DFT results

diffusion of the pair of substitutional S and a vacancy on Si sites along the (114)[1-10] symmetric tilt grain boundary in C11b MoSi2
functional: r2SCAN
remark: not checked against measurements
energy of the defect at the boundary minus that of the same defect in bulk MoSi₂: -2.55 eV